tetragonal H5 Rb3 Zn1 (I4/mcm) | r2SCAN | principal EFG component Vzz at the Zn site -0.83 ×10²¹ V/m² | asymmetry parameter of the electric field gradient at Zn 0.00 | Zn quadrupolar coupling constant CQ (absolute value) 2.45 MHz | position of the highest-frequency peak in the zinc NQR spectrum 0.734 MHz
orthorhombic Ni4 Si4 Ta3 (Immm) | r2SCAN | volume 13 Å^3/atom
orthorhombic N8 Ra1 Si6 (Imm2) | r2SCAN | r2SCAN Eg w/o SOC 3.83 eV
orthorhombic Ag2 As1 Cs4 P1 (Amm2) | r2SCAN + spin-orbit coupling | spin-orbit-induced spin splitting in the valence band 0.00 meV | CB spin splitting 0.00 meV
tetragonal Ba1 F8 Hg2 (I422) | r2SCAN | number of electrons in occupied 5p states per Ba atom 6.0 | VBM-referenced center of mass of the occupied Ba 5p partial DOS -9.36 eV | number of electrons in occupied 5d states per Hg atom 9.5 | VBM-referenced center of mass of the occupied Hg 5d partial DOS -5.15 eV | number of electrons in occupied 2p states per F atom 5.6 | VBM-referenced center of mass of the occupied F 2p partial DOS -2.26 eV
orthorhombic Cu1 Fe1 Ir1 S4 (Imma), 193Ir Mössbauer spectrum | r2SCAN | Ir IS vs. Ir metal -0.53 mm/s
VBSe3 (R-3) | r2SCAN+rVV10 | modulus of rigidity 25.7 GPa | Young's modulus of elasticity 65.4 GPa | Poisson ratio (ν) 0.27 | D_calc 5.29 g/cc | bulk modulus B 40.3 GPa | AU 3.4
orthorhombic Cu5 Pd6 Zn1 (Cmmm) | r2SCAN | nearest-neighbour bond length d(Pd–Cu) 2.57 angstrom | nearest-neighbour bond length d(Pd–Zn) 2.58 angstrom
Nb2CoP (P21/m) | r2SCAN | density of states at the Fermi level 0.53 per eV per atom
orthorhombic C5H4N2O2 (Pnma) | r2SCAN+rVV10 | number of electrons in occupied 2p states per C atom 2.5 | VBM-referenced center of mass of the occupied C 2p partial DOS -5.28 eV | number of electrons in occupied 1s states per H atom 0.6 | VBM-referenced center of mass of the occupied H 1s partial DOS -6.05 eV | number of electrons in occupied 2p states per O atom 4.7 | VBM-referenced center of mass of the occupied O 2p partial DOS -3.47 eV
orthorhombic Hf1 In2 (Cmmm) | r2SCAN | E_form -0.2 eV atom⁻¹
orthorhombic Bi1 Mn1 O4 (Cmmm) | r2SCAN+U | volume 12 Å^3/atom